First-principles data

| Compound | Space group | Functional | non-4f contribution to the total magnetic moment [μB per formula unit] | Magnetization μ₀M without 4f moments [T] |
|---|---|---|---|---|
| Sm3FeO6 | Cmc21, orthorhombic | r2SCAN+U | 5 | 0.41 |